{"compound": "Fr2MnI6", "space_group": "Fm-3m", "method": "r2SCAN+U+rVV10", "calculated Eg^SOC [eV]": 0.00}
{"compound": "tetragonal BiInSn2", "space_group": "I4/mmm", "method": "r2SCAN+rVV10", "calculated Eg^SOC [eV]": 0.00}
{"compound": "monoclinic Ag2Br8CeSn", "space_group": "P2/m", "method": "r2SCAN+rVV10", "calculated Eg^SOC [eV]": 0.00}
{"compound": "monoclinic Ir2La2Sn", "space_group": "C2/c", "method": "DFT-r2SCAN", "calculated Eg^SOC [eV]": 0.00}
{"compound": "orthorhombic AuGaLa", "space_group": "Pnma", "method": "DFT-r2SCAN", "calculated Eg^SOC [eV]": 0.00}
{"compound": "orthorhombic In2Sn3Sr3", "space_group": "Cmcm", "method": "DFT-HSE06", "calculated Eg^SOC [eV]": 0.00}
{"compound": "Pd2CuSn", "space_group": "Pmmn", "method": "DFT-r2SCAN", "calculated Eg^SOC [eV]": 0.00}
{"compound": "hexagonal Hf3ScZr3", "space_group": "P63/m", "method": "DFT-r2SCAN", "calculated Eg^SOC [eV]": 0.00}
{"compound": "BaAu2In", "space_group": "Pnma", "method": "DFT-r2SCAN", "calculated Eg^SOC [eV]": 0.00}
{"compound": "cubic AgPdPtSb", "space_group": "F-43m", "method": "DFT-HSE06", "calculated Eg^SOC [eV]": 0.00}
{"compound": "monoclinic Au4BaSn", "space_group": "C2/m", "method": "DFT-r2SCAN", "calculated Eg^SOC [eV]": 0.00}
{"compound": "tetragonal MgPt5Sn", "space_group": "P4/mmm", "method": "DFT-r2SCAN", "calculated Eg^SOC [eV]": 0.00}
{"compound": "YbIrGe3", "space_group": "I4mm", "method": "DFT-r2SCAN", "calculated Eg^SOC [eV]": 0.00}
{"compound": "monoclinic Cr3Li4O16Sn5", "space_group": "Cm", "method": "r2SCAN+U", "calculated Eg^SOC [eV]": 0.00}
{"compound": "trigonal Ga2HfMgRh2", "space_group": "P-3m1", "method": "DFT-r2SCAN", "calculated Eg^SOC [eV]": 0.00}
{"compound": "Te3Se", "space_group": "Im-3m", "method": "r2SCAN+rVV10", "calculated Eg^SOC [eV]": 0.00}